{"formula": "Cu (111), bare", "case": "reaction Et2S → C2H5S* + C2H5* (Et2S = diethyl sulfide), 0.88 nm² cell", "xc": "optB88-vdW//r2SCAN+rVV10", "remark": "not checked against measurements", "energy change from isolated reactants to adsorbed products, surface annealed [eV]": -0.72}